DFT results

formula, space group, theory, result
BaZnSb2, No. 62, DFT (r2SCAN), shear modulus 22 GPa; Young's modulus 56 GPa
iron monosilicide, No. 221, DFT (r2SCAN), volume 10 Å³ per atom
γ-diindium triselenide, No. 169, DFT (r2SCAN), theoretical Kane energy of the transition across the least direct gap 1.73 eV
Mg2CdZnS4, Pmn21, DFT (r2SCAN), volume 22 Å³ per atom